Calculated properties

## bare Ge(100) p(2x2) slab with tilted dimers, recoil ejection of Ge from the surface, recoil atom: outermost Ge, Ge–Ge bonds to surface: 3, direction: outward normal, recoil energy: 6.674 eV, cell area: 1.28 nm², temperature: 0 K, trajectories: 1
r²SCAN molecular dynamics results
force pulling the Ge back (at 144.48 fs): 0.55 eV/Å
force pulling the Ge back (at 177.44 fs): 0.38 eV/Å
force pulling the Ge back (at 224.69 fs): 0.19 eV/Å

## Lu4Ru7Ge6 [Im-3m, #229], after r2SCAN structural relaxation
HSE06 + Boltzmann transport with a constant mean free path results
remark: the same calculation in r2SCAN missed its lab check; the mean Hall coefficient's sign depends on the scattering that is assumed
ordinary weak-field Hall coefficient at 295 K (negative if electron-like): 7.43 ×10⁻¹⁰ m³/C

## Si(100)-(2×1):Cl with one Cl per dimer atom, GeH4 adsorbed, supercell area of 1.18 nm²
r²SCAN+rVV10 results
change in the cell's dipole moment on adsorption (positive if its positive end points outward): 0.00 e Å
zero-point correction to the adsorption energy: 0.02 eV
harmonic entropy of adsorption (250 °C, 1 bar): -96 J/(mol K)

## amorphous InGaZnO4 of low density (4.75 g/cm³), Ga atom (neighbours O at 1.85, 1.85 and 1.88 Å; H at 1.64 Å; nearest metal Ga at 3.03 Å; 1.64 Å from the defect) at an O vacancy holding two H (charge +2; as one H on metal and a hydroxyl; the missing O was bonded to 1 In, 1 Ga and 1 Zn; nearest metals Ga at 1.8 Å, In at 2.1 Å, Zn at 2.6 Å, Ga at 3.1 Å and Zn at 3.8 Å)
LAK ΔSCF on r²SCAN geometries results
remark: not checked against measurements; a learned potential made the glass; without the cell's charged background, about 0.2 eV higher per unit of positive charge
core-level Ga 2p binding-energy shift (relative to its element's mean in the defect-free film): 1.04 eV